Simulation summary

[r2SCAN meta-GGA] ScPdGe (P-62m): K0 = 132 GPa
[DFT (PBE)] CoV3Zr2 (P63/mmc): K0 = 154 GPa
[DFT (PBE)] D019 Co3W (P63/mmc): K0 = 281 GPa
[r2SCAN meta-GGA] FeGeMn (P-3m1): K0 = 96 GPa
[r2SCAN+rVV10] As2SiTe2Zn3 (P-4m2): K0 = 64 GPa
[r2SCAN meta-GGA] Be2Ta3 (P4/mbm): K0 = 195 GPa
[r2SCAN meta-GGA] Be2ScSi2Ti (P-3m1): K0 = 120 GPa
[r2SCAN meta-GGA] B4Re2VW (Pmm2): K0 = 349 GPa
[r2SCAN meta-GGA] Rb2Bi2(SeO3)3F2 (Cm): K0 = 40 GPa
[r2SCAN meta-GGA] Cu4MgY (F-43m): K0 = 103 GPa
[r2SCAN meta-GGA] MnGaSi (P4/nmm): K0 = 181 GPa
[r2SCAN meta-GGA] RuY (Pm-3m): K0 = 119 GPa
[r2SCAN meta-GGA] Os2U2W (Cmcm), non-spin-polarized: K0 = 229 GPa
[r2SCAN meta-GGA] chalcopyrite AgAlTe2: K0 = 47 GPa
[r2SCAN+rVV10] ScHfTaO6 (P42nm): K0 = 223 GPa
[r2SCAN meta-GGA] Au2K2S4Sn (C222): K0 = 23 GPa